Calculated properties

compound, case, functional, remark, ¹¹⁵In C_Q [MHz], asymmetry parameter η of the electric field gradient tensor
am-In2O3, "In atom (bonded to 5 O; 3.64 Å from the defect) at an O vacancy holding one H (charge +1; as H on metal; the missing O was bonded to 4 In; nearest metals In at 2.0 Å, In at 2.1 Å, In at 2.2 Å, In at 2.9 Å and In at 3.5 Å)", r2SCAN meta-GGA, "such values missed their lab check, which had only other elements; a learned potential made the glass", -103, 0.87